Computed values

Task: estimate the DFT (r2SCAN) result for an O atom (bonded to 2 In and 1 Ga; 2.78 Å from the defect) at an O vacancy holding two H (charge 0; as two H on metals; the missing O was bonded to 2 In and 2 Ga; nearest metals Ga at 1.8 Å, In at 2.3 Å, Ga at 2.5 Å, In at 2.6 Å and Ga at 3.5 Å) in non-crystalline In-Ga oxide of metal composition In:Ga = 3:1 (remark: not checked against measurements; a learned potential made the glass; with the core hole its sign may differ).
Answer: ΔEB(O 1s, initial state) with respect to the pristine-film O average -0.05 eV and initial-state oxygen 1s core-electron binding energy minus that of the same atom without the defect 0.04 eV

Q: What does hybrid DFT (HSE06) give for a vanadium-for-Ge substitution in argutite (GeO₂) (charge 0, spin 1/2, about D2h symmetry, nucleus: O with 3 Ge at 1.87 to 1.92 Å, 3.45 Å from the atom with the most spin, mean of 4 alike)?
A: The isotropic hyperfine interaction with the oxygen-17 nucleus is -2.25 MHz, the ¹⁷O dipolar hyperfine coupling T (A∥ = a_iso + 2T) is -0.50 MHz, the ¹⁷O quadrupole coupling constant is 8.01 MHz, the EFG asymmetry (Vxx − Vyy)/Vzz is 0.06, the integrated spin magnetization in the atom's Voronoi volume is 0.002 electrons and the PAW-sphere p spin population of the atom is 0.002 electrons.

Task: estimate the r²SCAN molecular dynamics result for the recoil ejection of H from the surface of HF-modified Si(100) (3.4 HF nm⁻² added to the bare p(2×2) buckled-dimer surface) (H bonded to 1 surface Si atom and 0.08 Å lower than the highest atom, initial velocity along the outward normal, 1.18 nm² supercell, T = 0 K) (remark: this method missed its lab check on differences between elements' cohesive energies).
Answer: recoil energy at the ejection threshold 3.60 eV and ratio of the recoil energy threshold to the removal energy with atoms held fixed 1.03

Task: estimate the PBEsol on r²SCAN geometries result for Fe migration by the vacancy mechanism in WC [P-6m2] (on W's site, paired with a vacancy of W) (remark: not checked against measurements).
Answer: solute–vacancy binding energy (positive = attractive) 0.03 eV

Q: What does r²SCAN+rVV10//rev-vdW-DF2 give for the reaction cyclo[C(CH3)N(CH3)SiH2N(CH3)]* → SiH2N(C(CH3)(NCH3))(CH3)* on Ni/Si-terminated NiSi(010) (axes b < a < c) (remark: not checked against measurements)?
A: The reaction energy with each species adsorbed separately is -0.17 eV.

Q: What does rev-vdW-DF2 give for CH₃OH* on p-cymene-precovered Ru(0001) (0.6 cymene/nm²) (1.59 nm² cell, cymene: p-cymene) (remark: this method missed its lab check on clean surfaces)?
A: The adsorption energy ΔE_ads (exothermic negative) is -0.68 eV.

Task: estimate the RPBE-D3(0) on r²SCAN+rVV10 geometries result for one H2 molecule on free-standing graphene with a divacancy rebuilt as three pentagons and three heptagons (remark: r2SCAN+rVV10 missed its lab check on the few such cases measured; the molecule can also react with the sheet).
Answer: physisorption energy (negative if bound) -0.059 eV

Task: estimate the rev-vdW-DF2 result for the reaction HCl* → Cl* + H* on Si-terminated tetragonal WSi2(112) precovered with 8.0 Cl per nm² (1.24 nm² cell) (remark: this method missed its lab check on clean surfaces' barriers; the surface itself rearranges; the layer rearranges into a lower form than its reference; the layer has a lower arrangement that the search missed; counts from the reactant's rearranged layer; may include a further rebuilding of the surface).
Answer: activation energy (Ea) relative to the adsorbed reactant state 0.56 eV

Task: estimate the RPBE on rescaled rev-vdW-DF2 geometries result for Ir_Ti in Ti₅Si₃(0001) (Si/Ti-terminated, site depth 0.2 Å) (remark: the same calculation in rev-vdW-DF2 missed its lab check on pure metals).
Answer: substitutional energy of Ir at the Ti site (μ_Ir and μ_Ti from the pure solids) -0.65 eV and impurity segregation energy, E(this site) − E(same site type 5.1 Å deep) -1.05 eV

Q: What does hybrid DFT (HSE06) give for substitutional defect Nb_Sn in an unsupported 1T-SnS₂ sheet one monolayer thick (remark: such sites, shapes and spins missed their lab check)?
A: The total spin moment, charge state +1 is 0.0 Bohr magnetons, the nearest-neighbor Nb–S distance in charge state +1 is 2.33 Å, the Bader charge on Nb (q = +1) is 2.09 e, the total spin moment, charge state 0 is 1 Bohr magnetons, the nearest-neighbor Nb–S distance in charge state 0 is 2.38 Å and the Bader charge on Nb (q = 0) is 1.99 e.

Task: estimate the hybrid DFT (HSE06) result for an interstitial H atom near the interface of Si₃N₄ with GaN(11̄00) (0.8 Å from interface 2 in a-Si₃N₄, bonded to 1 N for q = +1 and to 1 Ga + 1 Si for q = -1) (remark: one site in one model; this method missed its lab check).
Answer: Fermi-contact term A_iso for N-14, atom of highest spin density, q = 0 24.8 MHz

Q: What does r²SCAN+rVV10 give for a bilayer of boron phosphide on WSSe (Se-W-S from the bottom) in AbA Ac stacking (sites lettered from the bottom, anions in capitals, strained to a common lattice) (remark: not checked against measurements)?
A: The energy relative to AbA Ba stacking is 27.04 meV per unit cell, the interlayer spacing d (between the facing atomic planes) is 3.771 Å and the potential step (top vacuum minus bottom vacuum) is -642.5 mV.

Q: What does rev-vdW-DF2 give for Al(dmap)I adsorbed on Al-terminated NiAl(100) (dmap: 1-dimethylamino-2-propoxide) (remark: some starts fell apart, so it may be short-lived)?
A: The shortest Al(adsorbate)–Al(surface) bond length is 2.46 Å, the nearest-neighbour O_ads–Al_surf distance is 1.94 Å, the nearest-neighbour I_ads–Al_surf distance is 3.04 Å, the largest C-C bond length inside the adsorbate is 1.53 Å, the r(Al–O) within the adsorbate is 1.86 Å and the r(C–O) within the adsorbate is 1.45 Å.

Task: estimate the DD-PBE0 on HSE06 geometries result for Oᵢ-W_Hf in m-HfO₂ (charge -1, spin 1/2, about C1 symmetry, nucleus: O with 1 W at 2.01 Å, 2 Hf at 2.14 to 2.22 Å and 1 O at 2.26 Å, part of the defect, 2.01 Å from the atom with the most spin).
Answer: isotropic hyperfine interaction with the oxygen-17 nucleus -3.47 MHz, ¹⁷O dipolar hyperfine coupling T (A∥ = a_iso + 2T) -6.72 MHz, ¹⁷O quadrupole coupling constant -3.61 MHz and integrated spin magnetization in the atom's Voronoi volume 0.035 electrons

Q: What does DFT (LDA) give for polar orthorhombic (Pca21) ZrO2 with Y on 6.25% of the cation sites and H on 3.12% of the anion sites (stress-free, one quasi-random Zr30Y2O62H2 cell, single domain, axis 1 the long one and 3 along the polarization as counted from fluorite) (remark: not checked against measurements)?
A: The piezoelectric coefficient d33 is -3.5 pm/V, the piezoelectric coefficient d31 is -0.1 pm/V, the piezoelectric coefficient d32 is -3.0 pm/V, the piezoelectric coefficient d15 is -1.4 pm/V, the piezoelectric coefficient d24 is 8.8 pm/V and the d33,f with in-plane substrate clamping, along c is -4.60 pm/V.

Q: What does transition-state theory on rev-vdW-DF2//r²SCAN+rVV10 give for the reaction Ni(CO)4 → Ni(CO)3* + CO (neutral ligand's displacement) on beta-Si₃N₄ (0001) surface, 6.0 NH₂/nm² + 6.0 NH/nm² (1.50 nm² surface cell) (remark: not checked against measurements)?
A: The log10 of the gas-surface reaction rate in s⁻¹ per free site at a reactant gas pressure of 1 Torr and 100 °C is -7.9, the log10 of the gas-surface reaction rate in s⁻¹ per free site at a reactant gas pressure of 1 Torr and 200 °C is -5.6, the log10 of the gas-surface reaction rate in s⁻¹ per free site at a reactant gas pressure of 1 Torr and 300 °C is -4.0, the log10 of the gas-surface reaction rate in s⁻¹ per free site at a reactant gas pressure of 1 Torr and 400 °C is -2.9, the log10 k_ads→TS (k in s⁻¹) at 100 °C is -0.3 and the log10 k_ads→TS (k in s⁻¹) at 200 °C is 2.8.

Task: estimate the r²SCAN-D4//ωB97X-D3(BJ) result for the gas-phase dissociative ionization e⁻ + SbMe2(NHtBu) → SbMe(NHtBu) + CH3⁺ + 2 e⁻ (remark: not checked against measurements).
Answer: thermochemical threshold at 0 K 12.35 eV

Task: estimate the hybrid DFT (HSE06) result for Co_Si in zinc-blende Si₀.₅Ge₀.₅ (an ordered alloy, charge -1, spin 1, about Cs symmetry, nucleus: Si with 4 Ge at 2.39 to 2.41 Å, 3.93 Å from the atom with the most spin, mean of 4 alike).
Answer: integrated spin magnetization in the atom's Voronoi volume 0.017 electrons, l = 0 projected spin population in the atom's PAW sphere 0.002 electrons, PAW-sphere p spin population of the atom 0.004 electrons and Nd↑ − Nd↓ in the atom's PAW sphere 0.001 electrons

Q: What does r²SCAN with HSE06 band edges give for Be_Ga in cubic ordered Ga₀.₈₇₅Al₀.₁₂₅As [F4̄3m] (atomically ordered alloy, substitution at the 4a Wyckoff site, 4 neighbouring As atoms, average site–As distance 2.46 Å, atoms exchanged with the pure elements) (remark: not checked against measurements)?
A: The defect formation enthalpy with the Fermi energy at midgap is 0.32 eV and the ground-state defect charge for EF − EV = Eg/2 is -1 e.

Q: What does PBEsol ΔSCF on HSE06 geometries give for an In atom (bonded to 5 O at 2.08 to 2.26 Å; 5.6 Å from the defect's centre; 1.1 Å into the amorphous InGaZnO4 from the interface) at an O vacancy with added H (charge +3; 0.4 Å into the amorphous InGaZnO4 from the interface) in a stack of amorphous Al2O3 on amorphous InGaZnO4 (remark: atoms' shifts narrowly missed their lab check; one small model of the interface; includes a wider rearrangement of the stack; an unsure alignment; atoms move off their sites; the passivant doesn't stay bonded at the defect)?
A: The In 3d core-electron binding energy shift (ΔCEBE), zeroed at the interior average of the amorphous InGaZnO₄ film without the defect is 0.56 eV, the initial-state term of the In 3d XPS chemical shift, measured from the mean peak position within the amorphous InGaZnO₄ layer of the model without the defect is 0.55 eV and the ΔBE(In 3d), final-state component, w.r.t. avg. BE inside defect-free a-InGaZnO₄ is 0.01 eV.

Task: estimate the LAK on r²SCAN geometries result for an O atom (bonded to 1 In and 3 Zn at 1.97 to 2.25 Å) in amorphous In-Ga-Zn-O (In:Ga:Zn = 1:1:2) (defect-free quenched configuration #8) (remark: such values missed their lab check; a learned potential made the glass).
Answer: ¹⁷O NMR quadrupolar coupling parameter C_Q 3.09 MHz

Q: What does ωB97M-V/SMD//B3LYP-D4 give for the intermediate in the aqueous cleavage of the Si-Si bond of Si(SiH3)(OH)2-SiH3 (a cluster model of silicon) by HF (2 further explicit waters, etchant at 1 mol/L, associative path; at this point: adduct)?
A: The Wiberg bond index of the Si–Si bond to the leaving group is 0.91, the IAO charge on the central Si atom is 1.14 e, the partial charge on the leaving silicon from intrinsic atomic orbital analysis is 0.30 e and the Si-F WBO (newly formed bond) is 0.40.

Task: estimate the hybrid DFT (HSE06) result for V_Ga-In_Ga in GaN (charge 0, spin 3/2, about Cs symmetry, nucleus: Ga with 4 N at 1.92 to 1.95 Å, 3.88 Å from the atom with the most spin, mean of 2 alike).
Answer: nuclear quadrupole coupling constant (NQCC) of gallium-69 9.73 MHz, EFG asymmetry (Vxx − Vyy)/Vzz 0.27, integrated spin magnetization in the atom's Voronoi volume -0.005 electrons, l = 0 projected spin population in the atom's PAW sphere -0.006 electrons, PAW-sphere p spin population of the atom -0.010 electrons and Nd↑ − Nd↓ in the atom's PAW sphere 0.009 electrons

Task: estimate the PBEsol on HSE06 geometries result for Zn_In-Al_In in cubic In₂O₃ (charge 0, spin 1/2, on the In site with 6 O at a mean 2.18 Å and the In site with 6 O at a mean 2.19 Å, about C1 symmetry, nucleus: In with 6 O at 2.11 to 2.28 Å, 4.69 Å from the atom with the most spin) (remark: a lower, rearranged state exists).
Answer: CQ(¹¹⁵In) -154 MHz and integrated spin magnetization in the atom's Voronoi volume 0.002 electrons